Q: What does r²SCAN give for BaNiRh2 (R-3m)?
A: The energy above hull (E_hull) is 58 meV atom⁻¹.

Q: What does r²SCAN+rVV10 with HSE06 band edges give for a N-site vacancy in Ba3Sr3Sb2N2 (P63/mmc) (remark: further charges may be stable)?
A: The transition level ε(3+/2+) measured from the VBM is 0.11 eV and the transition level ε(2+/1+) measured down from the CBM is 0.18 eV.

Q: What does r²SCAN give for Ga3AlN4 (Cm) (remark: signs depend on the cell's orientation)?
A: The ionic contribution to the Pockels coefficient r53 is 0.16 pm/V.

Task: estimate the r²SCAN result for NASICON-type rubidium zirconium phosphate (T/K = 300).
Answer: phonon thermal conductivity 1.7 W/mK, phonon thermal conductivity of the isotopically pure crystal 1.7 W/mK, lattice thermal conductivity κL for 100 nm grains 1.6 W/mK, lattice thermal diffusivity 0.89 mm²/s and anharmonic linewidth/frequency (heat-capacity-weighted, %) 3.3

Q: What does r²SCAN with spin–orbit coupling give for YCo2Ge2 (I4/mmm)?
A: The orbital moment μL of Co with magnetisation parallel to [1 −1 0] is 0.058 μB and the orbital moment μL of Co with magnetisation parallel to [110] is 0.039 μB.

Task: estimate the r²SCAN with HSE06 band edges result for a Nb-site vacancy in Sr2AlNbO6 (strontium aluminum niobate) (Fm-3m).
Answer: transition level ε(1−/5−) measured from the VBM 1.77 eV and transition level ε(1−/5−) measured down from the CBM 2.75 eV

Task: estimate the r²SCAN result for Ti4HgCdN2 (P-6m2).
Answer: mercury electric field gradient (Vzz) -50.1 ×10²¹ V/m², EFG asymmetry parameter η at the Hg site 0.00, magnitude of e²qQ/h at the Hg site 469 MHz and maximum mercury nuclear quadrupole resonance (NQR) frequency 234 MHz

Task: estimate the r²SCAN with spin–orbit coupling result for Bi2Ge3Te6 (R-3m) (remark: The undoped crystal's own electrons and holes change the coefficient by 10 μV/K or more up to 10¹⁸ per cm³ at 300 K, up to 10²⁰ at 600 K and up to 10²⁰ at 900 K, and the second set's often at heavier doping and lower temperature too. Those values hang on the gap, and on giving electrons and holes the same relaxation time. r2SCAN usually makes a gap too narrow. HSE06 gives these bands a gap of 0.19 eV).
Answer: Seebeck coefficient at zero doping and 600 K with 1/τ(E) ∝ DOS(E) -27 μV K⁻¹ and Seebeck coefficient at zero doping and 900 K with 1/τ(E) ∝ DOS(E) -39 μV K⁻¹

Task: estimate the r²SCAN result for Sr8Pt2In (C2/m).
Answer: platinum electric field gradient (Vzz) -4.05 ×10²¹ V/m² and EFG asymmetry parameter η at the Pt site 0.99

Q: What does r²SCAN with HSE06 band edges give for a substitutional Cl impurity at the O site in SrGeO3 (strontium metagermanate) (P-1) (2i site, fractional coordinates 0.42, 0.1, 0.84, growth regime where this defect forms most readily)?
A: The defect formation energy at mid-gap is 1.04 eV.

Task: estimate the r²SCAN with HSE06 band edges result for a substitutional Sn impurity at the Sb site in orthorhombic diantimony trioxide (Pccn) (Δμ at the growth limit of lowest defect ΔHf).
Answer: defect formation energy at mid-gap 0.84 eV

Task: estimate the r²SCAN result for CrAl8 (I4/mmm).
Answer: modulus of rigidity (G) 25.7 GPa, Young's modulus 70.6 GPa and universal anisotropy index A^U 1.5